DFT results

According to r2SCAN+rVV10, K3Ce2PrS6 in C2/m has a total magnetic moment without the Pr 4f contribution of 2 μB per formula unit and a magnetization excluding the Pr 4f moments of 0.070 T.

At the r²SCAN level, PrCeO2Te in I4mm shows a total magnetic moment without the Pr 4f contribution of 1 μB per formula unit and a magnetization excluding the Pr 4f moments of 0.11 T.